First-principles data

WC gives the Co-Ga compound Co3Ga (Pm-3m, No. 221) (+1% isotropic strain within the (001) plane) an orbital magnetic moment μL of the most magnetic species of 0.098 μ_B.

HSE06 gives the Nb-Ga compound Nb2Ga (I4/mmm, No. 139) an electronic DOS in a window of about ±0.2 eV centered on the Fermi energy of 0.707 states/eV per atom and an average vF of 3.308 10⁵ m/s.

rMS-RPBEl predicts that ordered Co3Al0.5Ga0.5 (P4/mmm, No. 123) (+0.75% isotropic strain within the (110) plane) has an electronic DOS in a window of about ±0.2 eV centered on the Fermi energy of 0.717 states/eV per atom, a spin polarisation in the vicinity of the Fermi level of -52.10 % and a maximum spin magnetic moment on a single atom of 1.668 μ_B.

PBEsol gives the strontium lead oxide SrPbO2 (P-3m1, No. 164) a bulk modulus B of 93 GPa.

r2SCAN predicts that the strontium cobalt rhenium oxide Sr2CoReO6 (I4/m, No. 87) (remark: doubtful) has a computed VBM–CBM gap of 0.00 eV.

vdW-DF predicts that the Ir-Co-Cu-Al compound IrCo2Cu2Al (Imm2, No. 44) has a net magnetization of 0.50 μB/atom.

optB86b-vdW predicts that the calcium mercury oxide Ca3HgO (Pm-3m, No. 221) has a softest optical mode frequency at q = 0 (negative if unstable) of 82.32 cm⁻¹.

LDA predicts that VTa8 (I4/mmm) has a volume per atom of 16.8 A^3/atom.